With PBEsol, we obtain for F6 Li1 Rb1 Ru1(11-20) (P312, #149) (thickness t = 5.3 Å) a net magnetic moment μ of 0.44 μ_B/atom. With HSEsol, we obtain for Co6 Cu1 Ni3(010) (Amm2, #38) (thickness t = 12.3 Å) a net magnetic moment μ of 1.43 μ_B/atom. With PBEsol+SOC, we obtain for double perovskite Sr2IrCuO6 (remark: not the ground state) a net magnetic moment μ of 0.00 μ_B/atom. With HSE06, we obtain for Co3 Fe5 Pd2 (P4/mmm, #123) a net magnetic moment μ of 2.21 μ_B/atom.